Calculated properties

HgZn₆S₆Se (space group R3m) by PET-OMat-S (machine-learned potential) => elastic constant C44 26.86 GPa, Poisson's ratio (Hill average) 0.296, longitudinal speed of sound in a polycrystal 4.654 km/s, transverse speed of sound in a polycrystal 2.507 km/s, elastic Debye temperature 299.5 K
Zn₄HgMg₃Te₈ (space group P3m1) by PET-MAD-S 1.6 (machine-learned potential) => elastic constant C44 11.12 GPa, Poisson's ratio (Hill average) 0.332, longitudinal speed of sound in a polycrystal 3.425 km/s, transverse speed of sound in a polycrystal 1.718 km/s, elastic Debye temperature 182.1 K
ZrCaP (space group P4/nmm) by PET-MAD-S 1.6 (machine-learned potential) => elastic constant C44 56.23 GPa, Poisson's ratio (Hill average) 0.239, longitudinal speed of sound in a polycrystal 5.897 km/s, transverse speed of sound in a polycrystal 3.454 km/s, elastic Debye temperature 407.7 K
CsRbMg2Bi2 (space group P4mm) by MACE-MPA-0 (machine-learned potential) => elastic constant C44 7.49 GPa, Poisson's ratio (Hill average) 0.244, longitudinal speed of sound in a polycrystal 2.517 km/s, transverse speed of sound in a polycrystal 1.465 km/s, elastic Debye temperature 143.3 K
Ag2ZnSiO4 (space group I-42m) by MACE-MPA-0 (machine-learned potential) => elastic constant C44 28.77 GPa, Poisson's ratio (Hill average) 0.359, longitudinal speed of sound in a polycrystal 5.038 km/s, transverse speed of sound in a polycrystal 2.361 km/s, elastic Debye temperature 332.1 K
Al₅PAs₄ (space group I4̄) by GFN1-xTB (tight binding) => elastic constant C44 40.89 GPa, Poisson's ratio (Hill average) 0.307, Vickers hardness (empirical estimate) 4.549 GPa, longitudinal speed of sound in a polycrystal 5.494 km/s, transverse speed of sound in a polycrystal 2.899 km/s, elastic Debye temperature 346.6 K
In₂Cu₅Au (space group I4/mmm) by MACE-MPA-0 (machine-learned potential) => elastic constant C44 53.73 GPa, Poisson's ratio (Hill average) 0.351, longitudinal speed of sound in a polycrystal 3.969 km/s, transverse speed of sound in a polycrystal 1.902 km/s, elastic Debye temperature 257.0 K
Ti2Nb2N3 (space group I4/mmm) by PET-OMat-S (machine-learned potential) => elastic constant C44 103.2 GPa, Poisson's ratio (Hill average) 0.277, longitudinal speed of sound in a polycrystal 8.039 km/s, transverse speed of sound in a polycrystal 4.468 km/s, elastic Debye temperature 655.7 K
Ti₅HfC₆ (space group P3̄m1) by PET-OMat-S (machine-learned potential) => elastic constant C44 167.8 GPa, Poisson's ratio (Hill average) 0.225, longitudinal speed of sound in a polycrystal 8.438 km/s, transverse speed of sound in a polycrystal 5.025 km/s, elastic Debye temperature 753.5 K
RuCo2NiSi8 (space group P4/mmm) by GFN1-xTB (tight binding) (remark: doubtful: it relaxed to a cell whose proportions differ from the given one's by over 8%) => elastic constant C44 47.58 GPa, Poisson's ratio (Hill average) 0.397, longitudinal speed of sound in a polycrystal 6.021 km/s, transverse speed of sound in a polycrystal 2.488 km/s, elastic Debye temperature 341.9 K
SrZrO2Te (space group P4mm) by SevenNet-l3i5 (machine-learned potential) => elastic constant C44 10.43 GPa, Poisson's ratio (Hill average) 0.354, longitudinal speed of sound in a polycrystal 4.517 km/s, transverse speed of sound in a polycrystal 2.149 km/s, elastic Debye temperature 255.8 K
PbTl₂GeBr₆ (space group R3) by SevenNet-l3i5 (machine-learned potential) => elastic constant C44 3.63 GPa, Poisson's ratio (Hill average) 0.295, longitudinal speed of sound in a polycrystal 1.424 km/s, transverse speed of sound in a polycrystal 0.767 km/s, elastic Debye temperature 73.89 K
MoCaSe₄ (space group I4₁/a) by PET-OMAD-S (machine-learned potential) => elastic constant C44 12.08 GPa, Poisson's ratio (Hill average) 0.365, longitudinal speed of sound in a polycrystal 3.316 km/s, transverse speed of sound in a polycrystal 1.529 km/s, elastic Debye temperature 172.6 K
Ga₅InP₃Sb₃ (space group P3m1) by DFT (PBEsol) => elastic constant C44 28.42 GPa, Poisson's ratio (Hill average) 0.283, Vickers hardness (empirical estimate) 4.571 GPa, longitudinal speed of sound in a polycrystal 4.434 km/s, transverse speed of sound in a polycrystal 2.441 km/s, elastic Debye temperature 276.6 K
SrTeSO6 (space group R3) by MACE-MPA-0+D3(BJ) (machine-learned potential) => elastic constant C44 3.34 GPa, highest zone-centre vibration of the computed cell 1095 cm⁻¹, Poisson's ratio (Hill average) 0.371
Ga₅N₂PAs₂ (space group R3m) by PET-OMAD-S (machine-learned potential) => elastic constant C44 39.71 GPa, Poisson's ratio (Hill average) 0.308, Vickers hardness (empirical estimate) 6.062 GPa, longitudinal speed of sound in a polycrystal 5.202 km/s, transverse speed of sound in a polycrystal 2.741 km/s, elastic Debye temperature 352.6 K